Computed values

Within r2SCAN+rVV10, Sb2S6O21 in P-1 is found to have a net magnetization of 0.00 Bohr magnetons per atom.
Cs2LiPS4 in C2/c was studied in r2SCAN meta-GGA, where its calculated bandgap equals 3.19 eV.
Li2RhSi in F-43m was studied in r2SCAN meta-GGA, where its r2SCAN resistivity of a square wire of width 8 nm at 300 K equals 21.8 micro-ohm cm.
SrHCl in P4/nmm was studied in HSE06 hybrid DFT, where its calculated bandgap equals 5.05 eV.
Within r2SCAN meta-GGA, RbScOF2 in P4/mmm is found to have a calculated bandgap of 3.98 eV.
When BaThO3 (phase not stated) is measured, the density is 7.66 g/cm³ (given as specific gravity). barium thorium oxide (BaThO3) in Pnma was studied in r2SCAN meta-GGA, where its crystal density equals 7.58 g/cm3, its formation energy ΔEcp relative to the most competing phases equals 10 meV atom⁻¹ and its cohesive energy per atom equals 6.93 eV atom⁻¹.
LiAl(TeO3)2 in P3m1 was studied in PBEsol, static, by perturbation theory, where its zero-frequency second-order non-linear optical coefficient d of the powder equals 6.11 pm/V and its maximum static SHG coefficient for parallel polarizations equals 7.39 pm/V.
Within r2SCAN meta-GGA, GaB2P3O12 in I-4 is found to have a volume of 11.6 Å3/atom.